When hexagonal Co2AgCu2In (P-6m2) is calculated with AM05, the net magnetization is 0.51 μB/atom.